DFT results

According to HSE06, Cs6K2AuTl11 [R-3c] has a calculated lowest direct bandgap of 0.75 eV.